First-principles data

GGA-PBEsol predicts that orthorhombic O2 S1 Sb2 (space group Pnnm, #58) has a theoretical bandgap energy of 0.21 eV.
HLE17 predicts that tetragonal Ge1 Mg1 Rb2 Te4 (space group I-42m, #121) (-1.6% biaxial strain in the (100) plane) has a theoretical bandgap energy of 1.26 eV.
HLE16 predicts that SiC2N4 (space group Pn-3m) (at 1 GPa) has a theoretical bandgap energy of 4.85 eV.
r²SCAN gives L11 PtCu (at 9 GPa) a cell volume per atom of 13.1 Å³ per atom.
DFT-LDA predicts that monoclinic La2 Sb1 Se1 (space group C2/m, #12) has a theoretical bandgap energy of 0.00 eV.
GGA-PBEsol gives orthorhombic Ag1 Cl3 Li2 (space group Immm, #71) a minimum optical phonon frequency ω_min at the Γ point (imaginary modes negative) of -105.2 1/cm, an average ε∞ of 3.710 and a long-wavelength index of refraction (isotropic average) of 1.926.
MS1 predicts that tetragonal Ag2 In1 Ta1 (space group P4mm, #99) has a density of states N(E) averaged over approximately EF ± 0.2 eV of 0.378 states/eV per atom and a Fermi velocity averaged over the Fermi surface of 5.668 10⁵ m/s.
HSE predicts that rhombohedral Cd2 Pb2 S3 Se1 (space group R-3m, #166) has a heat of formation of -0.59 eV atom⁻¹.
GGA-PBEsol gives Fe2CoNi5 (space group P2/m) a bulk modulus K of 226 GPa.
rVV10 gives trigonal Ge3 S4 Te2 (space group P-3m1, #164) a mass density of 4.734 g/cc, a mean nearest-neighbour distance of 2.626 Å, a lattice constant a of 3.528 Å, a c-axis lattice parameter of 19.56 Å and an average first-shell bond length around the Ge site of 2.463 Å.
In the lab, O3 Si1 Zn1 (ilmenite) shows a bulk modulus of 216 GPa (K' assumed 4, static compression XRD). rigid-ion Morse (force field) predicts that rhombohedral O3 Si1 Zn1 (space group R3c, #161) has a bulk modulus K of 190 GPa.
GGA-PBEsol gives rhombohedral Ag1 Al4 (space group R-3m, #166) (remark: without LO-TO splitting) a highest optical phonon frequency at Γ of 332 1/cm.